Q: What does SOGGA give for TaFeGa5 [P4/mmm, #123]?
A: The density of states within about 0.2 eV of the Fermi energy is 0.509 states/eV per atom.

Q: What does DFT (PBEsol) give for Ni3Ga [I4/mmm] (+1.5% uniaxial strain along [110], other dimensions held) (remark: doubtful: the average over energy may be far from the value at the Fermi level itself, and can even change the other way)?
A: The density of states within about 0.2 eV of the Fermi energy is 1.318 states/eV per atom.

Task: estimate the DFT (LDA) result for Hf2ZrTiN4 [C2/m] (-2% uniaxial strain along [100]).
Answer: density of states within about 0.2 eV of the Fermi energy 0.366 states/eV per atom

Q: What does DFT (r2SCAN) give for RbGeO [I4/mmm, #139]?
A: The density of states within about 0.2 eV of the Fermi energy is 0.172 states/eV per atom.

Task: estimate the DFT (PBEsol) result for Hf4Ir [Ibam, #72] (at the lattice parameters of Hf4Co).
Answer: density of states within about 0.2 eV of the Fermi energy 1.102 states/eV per atom

Q: What does DFT (PBEsol) give for BeSrCaFeO6 [F-43m]?
A: The density of states within about 0.2 eV of the Fermi energy is 0.319 states/eV per atom, the spin polarisation of the electronic states near the Fermi level is -92.84 % and the highest spin moment of any atom is 2.142 μ_B.

Task: estimate the GAM result for TaW7 [C2/m, #12].
Answer: density of states within about 0.2 eV of the Fermi energy 0.296 states/eV per atom and ΔE (vs. Immm phase) -1.54 meV atom⁻¹

Task: estimate the DFT (r2SCAN) result for Hf2CS MAX phase [P63/mmc] (-1% biaxial strain in the (0001) plane).
Answer: density of states within about 0.2 eV of the Fermi energy 0.166 states/eV per atom, strain energy 3.438 meV atom⁻¹ and average in-plane stress (tensile positive) -3.752 GPa

Task: estimate the WC result for Cr3Si-type Mo3Si.
Answer: density of states within about 0.2 eV of the Fermi energy 0.499 states/eV per atom

Q: What does DFT (LDA) give for Mn8N [Fm-3m, #225] (remark: doubtful: the cell isn't fully relaxed)?
A: The density of states within about 0.2 eV of the Fermi energy is 0.945 states/eV per atom, the spin polarisation of the electronic states near the Fermi level is 23.28 % and the highest spin moment of any atom is 1.063 μ_B.

Task: estimate the mBEEF result for Cr6CoAl [P4/mmm, #123] (remark: doubtful).
Answer: density of states within about 0.2 eV of the Fermi energy 0.604 states/eV per atom, spin polarisation of the electronic states near the Fermi level 67.48 % and highest spin moment of any atom 2.298 μ_B

Task: estimate the DFT (PBEsol) result for CrTi3C2N2 [P3m1, #156] (at the lattice parameters of CrMo3C2N2).
Answer: density of states within about 0.2 eV of the Fermi energy 0.439 states/eV per atom